1. NbV3Se10 (No. 1): DFT-LDA (remark: doubtful: it includes the strain energy of another functional's geometry) energy of mixing from Nb2Se5 and V2Se5 in the C2/c structure -5.994 meV/atom